Simulation summary

When Co1 Fe1 Ge2 O6 in C2/c, #15 is calculated with r2SCAN+U, the energy of formation is -1.72 eV per atom.
When NaP3O8 in C2/m is calculated with r2SCAN, the energy of formation is -2.20 eV per atom.
We ran r2SCAN on Au5 Pt1 Zn8 in I-4, #82 and found that its energy of formation is -0.21 eV per atom.
We ran r2SCAN on Co1 Ge8 Sc4 in Pmm2, #25 and found that its energy of formation is -0.54 eV per atom.
We ran r2SCAN on Co5 Rh1 Zr6 in Cmmm, #65 and found that its energy of formation is -0.40 eV per atom.
We ran r2SCAN on Na7O2At3 in I4/mmm and found that its energy of formation is -1.33 eV per atom.
When sodium europium double molybdate in I-4, #82 is calculated with r2SCAN, the energy of formation is -2.48 eV per atom.
When In3 Rh2 Ti1 Zr2 in Amm2, #38 is calculated with r2SCAN, the energy of formation is -0.63 eV per atom.
When K2MnBr5 in I4mm is calculated with r2SCAN+U+rVV10, the energy of formation is -1.42 eV per atom.
When Rb3AuO in P63/mmc is calculated with r2SCAN+rVV10, the energy of formation is -0.76 eV per atom.
When Ge1 La1 Pt1 Zn2 in Imm2, #44 is calculated with r2SCAN, the energy of formation is -0.71 eV per atom.
We ran r2SCAN+rVV10 on CaLa2O2 in I4/mmm and found that its energy of formation is -2.44 eV per atom.
We ran r2SCAN on Bi1 Pd6 Pt1 in P4/mmm, #123 and found that its energy of formation is -0.14 eV per atom.
We ran r2SCAN on As1 Cu1 H1 Np1 in P4/nmm, #129 and found that its energy of formation is -0.73 eV per atom.
When anti-B-sesquioxide-type trimagnesium dinitride is calculated with r2SCAN, the energy of formation is -0.83 eV per atom. Measurements on Mg3N2 (Ia-3) find a formation enthalpy of -460 kJ/mol (298 K).
We ran r2SCAN+rVV10 on Bi2 K2 Na1 Sc1 in Ibam, #72 and found that its energy of formation is -0.70 eV per atom.
When TeS7Br2 in Pnma is calculated with r2SCAN+rVV10, the energy of formation is -0.11 eV per atom.
When B2 Bi1 Lu1 O6 in R-3, #148 is calculated with r2SCAN, the energy of formation is -2.65 eV per atom.
When iodine(III) fluoride in Pnma, #62 is calculated with r2SCAN+rVV10, the energy of formation is -1.46 eV per atom.
When Ag4 Mg3 in I4/mmm, #139 is calculated with r2SCAN, the energy of formation is -0.13 eV per atom.
When Rb1 Sb3 Se5 in P2_1/c, #14 is calculated with r2SCAN+rVV10, the energy of formation is -0.53 eV per atom.
We ran r2SCAN on Al4 Ca2 Cu1 Pt1 in Amm2, #38 and found that its energy of formation is -0.65 eV per atom.
We ran r2SCAN on Co1 Cr1 V1 in P4/nmm, #129 and found that its energy of formation is -0.03 eV per atom.
We ran r2SCAN on Co1 Si1 Zr4 in I422, #97 and found that its energy of formation is -0.46 eV per atom.